Computed values

Task: estimate the DFT-PBEsol result for Ta5C3N3 (#12).
Answer: bulk elastic modulus 276 GPa